formula & case & method & remark & min E_seg vs. substitutional solute in bulk MoSi2 (E_seg < 0: segregation favored) [eV] \\
\hline
Mn_Si substitutional defect at the coincidence-site interface of tetragonal-phase MoSi2(110) and Ta-terminated WC-structured TaN(0001) & one impurity atom per 0.71 nm², near-coincidence match of 4:9 surface cells, in-plane rotation 0.1°, misfit accommodated by straining TaN 2.8% and 2.5% & r2SCAN meta-GGA & not checked against measurements; an idealized interface, with no sites tried inside the TaN & -1.11 \\